DFT results

crystal, space group, case, method, remark, result
Y8TeSeS8, P-1, -, r2SCAN, -, calculated electronic band gap 0.00 eV
wurtzite aluminum phosphide, P6_3mc, "(11-20) slab, 11.6 Å thick film", revTPSS, -, ionisation energy 5.79 eV
hexagonal YH3O3, P63/m, "(0001) surface, 8.7 Å film", SCAN, -, calculated minimum vertical band gap 4.551 eV
tetragonal silver cadmium iodide, I-42m, "(101) slab, 17.0 Å thick film", HISS, -, CBM depth below vacuum 3.54 eV
Fe5Co3PtNi, P4mm, -, PET-OMat-S (machine-learned potential), -, volume 12.0 Å^3/atom
AgAl, Fd-3m, "(001) surface, 10.0 Å film", HSE06, doubtful: it includes the strain energy of another functional's geometry, specific surface energy 1.03 J/m^2
MgLaSc2Pd4, R-3m, "(11-20) slab, 11.4 Å thick film", HSE03, -, density of states N(E) averaged over approximately EF ± 0.2 eV 0.586 states/eV per atom
Hf3TaS2TeSe5, Pm, -, r²SCAN+D3(BJ), -, volume 24.6 Å^3/atom
CaMg5P4, P-3m1, "(11-20) slab, 8.4 Å thick film", r2SCAN, -, CBM depth below vacuum 2.77 eV
YRh4Ga2Al, R-3m, "neutral Y vacancy, 32-atom cell", r2SCAN, -, density of states N(E) averaged over approximately EF ± 0.4 eV 0.243 states/eV per atom
ScHCl, R-3m, "neutral H vacancy, relative to the pure elements, supercell of 24 atoms", rVV10, -, energy of formation 0.99 eV
Ni5GaBi, P4/mmm, -, r2SCAN, -, a-axis length 3.604 Å; cell parameter along the c axis 7.239 Å